* orthorhombic Sn<sub>2</sub>S<sub>3</sub>Te [Ima2, orthorhombic], Cl-for-S substitution (site 1 of 2), substitution level 1/12: PBEsol+D3(BJ) (remark: doubtful: it includes the strain energy of another functional's geometry) substitution energy -0.64 eV